Computed values

Q: What does r²SCAN+rVV10 give for the reaction Si-H + HBr → Si-Br + H2 of one molecule with one Si-H bond in hydrogenated a-Si containing 10 atomic percent hydrogen (represented by H₁₂Si₁₀₈) (at a 1.5 Å bond chosen as representative, where the Si under attack has one H neighbor at 1.50 Å and three Si at 2.33, 2.35 and 2.48 Å, and the leaving H is bound to 1 Si) (remark: a learned potential made the glass; some cells of the glass have a lower form)?
A: The zero-point shift in the energy of the molecular precursor state at the bond (free gas and empty glass as reference) is 0.03 eV, the zero-point energy (ZPE) contribution to the transition state energy, referenced to the isolated molecule and the empty glass is 0.02 eV and the ΔZPE of reaction (free gas + empty glass → reacted glass + gas-phase by-product) is -0.07 eV.

Task: estimate the HSE06 result for Co migration by the interstitial mechanism in rutile SnO2 (space group P42/mnm) (path: the lowest for long-range travel along one line, charge +3) (remark: a change of spin could lower the barrier; not checked against measurements).
Answer: activation barrier for hopping 0.84 eV and pressure derivative of the migration barrier, dE_m/dP 4.5 Å³

Task: estimate the rev-vdW-DF2 result for the band of the B-O stretch of OH bonded to B and Hf (mixed with the Si-O stretch of O bonded to B and Si; one mode per cell) at the reacting site after the step B-O-H* + HfCl4 → B-O-HfCl3* + HCl (earlier: BCl3 binds at O-H and loses Cl as HCl, then H2O replaces the grafted group's Cl with OH, releasing HCl (twice)) on (101) surface of α-cristobalite SiO₂ with 4.9 Q³ silanols/nm² (lateral cell size 1.6 nm²) (remark: the product may have lower forms).
Answer: mean bond distance of the stretching bonds 1.419 Å

Q: What does r²SCAN give for a vacant O site with 2 additional H near the a-HfO₂/a-SiO₂ interface (model #2) (a-HfO₂ side of interface 1, d = 1.0 Å) (remark: one site in one model; the passivant doesn't stay bonded at the defect; a nearby site is lower; a lower state of another sort isn't counted; the same calculation in HSE06 missed its lab check)?
A: The trap energy ET − EV for the +4/+2 transition, with respect to the a-HfO₂ valence band is 1.92 eV.